DFT results

## Na₂LiBiCl₆ (No. 146)
r²SCAN+rVV10 results
nearest neighbours (Li–Cl): 2.52 Å
nearest neighbours (Bi–Cl): 2.69 Å
nearest neighbours (Na–Cl): 2.71 Å

## MnRh₂Ir (No. 139)
DFT-r2SCAN results
plasma frequency: 4.45 eV
rms Fermi velocity: 3.54 ×10⁵ m/s
resistivity times mean free path: 10.8 ×10⁻¹⁶ Ω m²
lowest plasma frequency: 2.17 eV
highest plasma frequency: 5.23 eV
resistivity times mean free path along best axis: 8.20 ×10⁻¹⁶ Ω m²

## Ta4C2AsP (P-6m2)
DFT-r2SCAN results
mean interband ε2 from 800 to 2500 nm: 30

## Y₈GaP₃Te₄ (No. 166)
r²SCAN+rVV10 results
plasma frequency: 3.04 eV
rms Fermi velocity: 5.43 ×10⁵ m/s
resistivity times mean free path: 29.8 ×10⁻¹⁶ Ω m²
lowest plasma frequency: 2.49 eV
highest plasma frequency: 3.29 eV
resistivity times mean free path along best axis: 25.9 ×10⁻¹⁶ Ω m²

## Cs3Rb3MgCl8 (R-3m)
r²SCAN+rVV10 results
electron mass (in the ab plane): 0.54 m_e
electron mass (along c): 0.58 m_e

## Zn₂P₂S₆ (No. 148)
r²SCAN+rVV10 shifted to the HSE06 gap results
refractive index at 589 nm (across c): 2.76
refractive index at 589 nm (along c): 2.35

## SrMg₆Ge₂ (No. 123)
DFT-r2SCAN results
plasma frequency: 4.79 eV
rms Fermi velocity: 8.48 ×10⁵ m/s
resistivity times mean free path: 19.1 ×10⁻¹⁶ Ω m²
lowest plasma frequency: 4.58 eV
highest plasma frequency: 5.17 eV
resistivity times mean free path along best axis: 17.2 ×10⁻¹⁶ Ω m²

## SrMoCoP₂ (No. 119)
r²SCAN + spin-orbit coupling results
magnetic anisotropy constant: 0.25 MJ/m³
magnetic anisotropy energy: 0.14 meV per magnetic atom

## Zr2AuZn (P4/mmm)
DFT-r2SCAN results
mean Bader charge (Zr): 1.23 e
mean Bader charge (Au): -1.37 e
mean Bader charge (Zn): -1.08 e

## Fr₂AgGaCl₆ (No. 225)
r²SCAN+rVV10 results
distance to the next valence band: 0.00 eV

## RbSnH₃ (No. 62)
DFT-r2SCAN results
field gradient Vzz (Rb): -0.95 ×10²¹ V/m²
field gradient's asymmetry (Rb): 0.39
quadrupole coupling size (Rb): 3.08 MHz
highest NQR line (Rb): 1.58 MHz
field gradient Vzz (Sn): -24.1 ×10²¹ V/m²
field gradient's asymmetry (Sn): 0.07

## CaLaSn6 (P4/mmm)
DFT-r2SCAN results
interband ε2 (0.5 eV): 92
interband ε2 (0.75 eV): 82
interband ε2 (1 eV): 73
interband ε2 (1.25 eV): 49
interband ε2 (1.5 eV): 38
interband ε2 (2 eV): 20